DFT results

1. Mo5Ta2Ti (I4/mmm, #139), -0.8% [110] uniaxial strain: r2SCAN density of states N(E) averaged over approximately EF ± 0.2 eV 0.763 states/eV per atom, strain energy Es 0.481 meV atom⁻¹, tension-positive uniaxial stress -1.308 GPa
2. GeNi4S4Se (R3m, #160): N12 density of states N(E) averaged over approximately EF ± 0.2 eV 0.604 states/eV per atom
3. Cu (Fm-3m): r2SCAN density of states N(E) averaged over approximately EF ± 0.2 eV 0.282 states/eV per atom, mean Fermi velocity ⟨vF⟩ 11.53 10⁵ m/s, G_VRH 57.19 GPa, Hill Young's modulus EH 153.6 GPa, single-crystal elastic constant C11 201.1 GPa, single-crystal elastic constant C12 143.8 GPa; vs measured: shear modulus = 46 GPa (99.90% pure), Young's modulus = 120 GPa (293 K, soft), C11 = 166.1 GPa (fcc, single crystal, 298 K, adiabatic), C12 = 121 GPa (single crystal, 300 K)
4. Nb5CrMn4 (P4/mmm), -4.5% biaxial strain in the (001) plane: PBEsol density of states N(E) averaged over approximately EF ± 0.2 eV 0.631 states/eV per atom, max. atomic spin moment ms 0.000 μ_B, strain energy Es 92.99 meV atom⁻¹, average in-plane stress (σxx + σyy)/2 (tensile > 0) -24.33 GPa
5. CPbZr2 MAX phase: r2SCAN+SOC density of states N(E) averaged over approximately EF ± 0.2 eV 0.397 states/eV per atom
6. CdMn3O4 (Pmmm, #47): r2SCAN (remark: not the ground state) density of states N(E) averaged over approximately EF ± 0.2 eV 0.135 states/eV per atom, spin polarization ratio near the Fermi energy 99.99 %, max. atomic spin moment ms 4.559 μ_B
7. AlGa6Mg (P4/mmm, #123): AM05 density of states N(E) averaged over approximately EF ± 0.2 eV 0.372 states/eV per atom
8. CoHf5Ru4 (P4/mmm, #123): HSE06 density of states N(E) averaged over approximately EF ± 0.2 eV 0.240 states/eV per atom
9. Mg2Y3Sn (P-3m1), +2.4% biaxial strain in the (0001) plane, other dimensions held: r2SCAN density of states N(E) averaged over approximately EF ± 0.2 eV 0.622 states/eV per atom, strain energy Es 12.82 meV atom⁻¹, average in-plane stress (σxx + σyy)/2 (tensile > 0) 3.089 GPa
10. GaMnNb (P6_3/mmc, #194): PBEsol density of states N(E) averaged over approximately EF ± 0.2 eV 0.749 states/eV per atom, max. atomic spin moment ms 2.442 μ_B, magnetocrystalline anisotropy energy (MAE, easy axis positive) 0.019 meV atom⁻¹, MAE per unit volume (positive for easy-axis anisotropy) 0.211 MJ/m³, orbital magnetic moment μL of the most magnetic species 0.040 μ_B, G_VRH 69.54 GPa
11. Ti2CoNiSi2 (R3m), +1% biaxial strain in the (0001) plane: r2SCAN (remark: doubtful: the average over energy may be far from the value at the Fermi level itself, and can even change the other way) density of states N(E) averaged over approximately EF ± 0.2 eV 0.624 states/eV per atom
12. Hf5S3Zr (R3, #146): LDA density of states N(E) averaged over approximately EF ± 0.2 eV 0.304 states/eV per atom
13. ordered Ba0.5Sr0.5NiZnGe2 (C222, #21), under an applied pressure of 4 GPa: HSE06 density of states N(E) averaged over approximately EF ± 0.2 eV 0.352 states/eV per atom
14. OZr2 (P-3m1, #164): WC density of states N(E) averaged over approximately EF ± 0.2 eV 0.333 states/eV per atom, mean Fermi velocity ⟨vF⟩ 4.774 10⁵ m/s
15. RhAu8 (I4/mmm), +1.5% uniaxial strain along [001]: PBEsol density of states N(E) averaged over approximately EF ± 0.2 eV 0.483 states/eV per atom, strain energy Es 0.237 meV atom⁻¹, tension-positive uniaxial stress 0.612 GPa
16. CoIrSc6 (I4/mmm, #139): PBEsol density of states N(E) averaged over approximately EF ± 0.2 eV 1.363 states/eV per atom, spin polarization ratio near the Fermi energy 8.16 %, max. atomic spin moment ms 0.828 μ_B
17. Se4Sn3 (C2/m, #12), biaxially strained by -2% in the (001) plane: HSE06 density of states N(E) averaged over approximately EF ± 0.2 eV 0.305 states/eV per atom
18. C2PbSnTi4 (P2/m, #10): r2SCAN density of states N(E) averaged over approximately EF ± 0.2 eV 0.604 states/eV per atom
19. Lu4AsTe3 (Cmmm), at 1 GPa: LDA density of states N(E) averaged over approximately EF ± 0.2 eV 0.403 states/eV per atom
20. ordered AlTe0.5S0.5 (P4/mmm, #123): optB88-vdW density of states N(E) averaged over approximately EF ± 0.2 eV 0.352 states/eV per atom, mean Fermi velocity ⟨vF⟩ 8.475 10⁵ m/s
21. CuInSn6 (R-3, #148), -2.4% [1-100] uniaxial strain: r2SCAN+SOC (remark: doubtful) density of states N(E) averaged over approximately EF ± 0.2 eV 0.378 states/eV per atom
22. D019 MoCo3 (P63/mmc), -1% uniaxial strain along [1-100]: HISS density of states N(E) averaged over approximately EF ± 0.2 eV 0.395 states/eV per atom, spin polarization ratio near the Fermi energy 17.85 %, max. atomic spin moment ms 1.973 μ_B
23. CdIr2Nd (Pmma, #51): PBEsol density of states N(E) averaged over approximately EF ± 0.2 eV 0.912 states/eV per atom
24. 3R-tantalum disulfide, -0.5% [1-100] uniaxial strain: r2SCAN+D3(BJ) density of states N(E) averaged over approximately EF ± 0.2 eV 0.742 states/eV per atom, mean Fermi velocity ⟨vF⟩ 2.711 10⁵ m/s, strain energy Es 0.297 meV atom⁻¹, tension-positive uniaxial stress -0.933 GPa